Simulation summary

r2SCAN predicts that NbV2Mn3 (P4/mmm) has a total magnetic moment per atom of 0.0 μB per atom.
r2SCAN gives cubic PtNiPuU (F-43m) a per-atom electron population of the occupied Pu(5f) states of 5.5, a DOS-weighted average of E − EF over occupied Pu 5f states of -1.20 eV, a per-atom electron population of the occupied Ni(3d) states of 8.8, a DOS-weighted average of E − EF over occupied Ni 3d states of -1.76 eV, a per-atom electron population of the occupied Pt(5d) states of 8.6 and a DOS-weighted average of E − EF over occupied Pt 5d states of -4.22 eV.
r2SCAN predicts that tetragonal Al2Ir2FeMnHf2 (P-4m2) has a mean atomic volume of 15 Å^3/atom.
r2SCAN gives hexagonal AlTi4C2Sb (P-6m2) an ωp of 3.93 eV, a Fermi-surface rms average of vF of 4.94 ×10⁵ m/s, a ρ·λ of 16.1 ×10⁻¹⁶ Ω m², a lowest Drude plasma frequency of 1.82 eV, a ħω_p (max) of 4.64 eV and a ρ0λ along the best axis of 11.7 ×10⁻¹⁶ Ω m².
r2SCAN predicts that rhombohedral ZnNi8Y3 (R3m) has an ε2 at 0.5 eV excluding the intraband (Drude) term of 72, an ε2 at 0.75 eV excluding the intraband (Drude) term of 70, an ε2 at 1 eV excluding the intraband (Drude) term of 44, an ε2 at 1.25 eV excluding the intraband (Drude) term of 38, an ε2 at 1.5 eV excluding the intraband (Drude) term of 30 and an ε2 at 2 eV excluding the intraband (Drude) term of 20.
r2SCAN+rVV10 gives monoclinic TaBaTlS4 (P21/m) a dNN(Ta–S) of 2.26 Å, a dNN(Ba–S) of 3.15 Å and a dNN(Tl–S) of 3.31 Å.
r2SCAN gives tetragonal Pt2Zr2La (I4/mmm) a CIE 1976 lightness of 79, a CIELAB a* (+ red, − green) of -3, a b* of 9 and a CIELAB chroma C* of 10.
r2SCAN+rVV10 predicts that RbK2InBr4 (P2/m) has a first-order pressure coefficient of the electronic gap of -71.2 meV/GPa, a theoretical volume deformation potential of the band gap aV of 1.29 eV, a theoretical change in the smallest direct energy gap per unit volumetric strain of 1.19 eV and a bulk modulus of 18.1 GPa.